Computed values

| Crystal | Space group | System | Method | Remark | top zone-centre optical mode [cm⁻¹] |
|---|---|---|---|---|---|
| Ni3Si | Pm-3m | +2% biaxial strain in the (001) plane | DFT (r2SCAN) | without LO-TO splitting | 333 |